Calculated properties

formula, space group, case, method, remark, result
Sr2Te2S5, P-1, -, HSE06, -, ε∞ 7.22; refractive index n 2.69; birefringence 1.122; optical reflectivity at photon energies below Eg 0.209; electronic polarizability 39.7 Å³ per formula unit
CaScAlSiO6, C2, -, r2SCAN, signs depend on the cell's orientation, piezoelectric coefficient d34 1.0 pC/N; piezoelectric coefficient d36 -1.1 pC/N
Ba2RuO2Se2, C2/m, at 600 K, r2SCAN, -, frequency ω at which the normalized cumulative κL of 100 nm grains reaches 50% 59 cm-1; frequency ω at which the normalized cumulative κL of 100 nm grains reaches 90% 332 cm-1
lithium aluminum nitride (Li3AlN2), Ia-3, at 600 K, r2SCAN, -, upper cut-off frequency enclosing 50% of the integrated spectral thermal conductivity κ(ω) 119 cm-1; upper cut-off frequency enclosing 90% of the integrated spectral thermal conductivity κ(ω) 355 cm-1
magnesium ruthenium oxide (MgRuO4), P21/c, at 300 K, r2SCAN, -, upper cut-off frequency enclosing 50% of the integrated spectral thermal conductivity κ(ω) 91 cm-1; upper cut-off frequency enclosing 90% of the integrated spectral thermal conductivity κ(ω) 238 cm-1
chromium difluoride (CrF2), P21/c, -, r2SCAN+U, -, mean force-constant self-term for Cr 235 N/m; mean force-constant self-term for F 115 N/m
lithium rhodium hydride (Li3RhH4), Cmcm, -, r2SCAN, -, "root mean square displacement (RMSD) of H along the crystallographic a axis at 298 K 0.206 Å; H rms displacement from equilibrium along b, ⟨u_b²⟩^(1/2), at 298 K 0.155 Å; rms displacement of H along c at 298 K 0.159 Å"
Ba8In8O19, Cm, -, r2SCAN, signs depend on the cell's orientation, e11 component of the piezoelectric stress tensor -0.05 C/m²; e12 component of the piezoelectric stress tensor -0.36 C/m²; e13 component of the piezoelectric stress tensor 0.02 C/m²; e15 component of the piezoelectric stress tensor 0.13 C/m²; e24 component of the piezoelectric stress tensor -0.25 C/m²; e26 component of the piezoelectric stress tensor -0.21 C/m²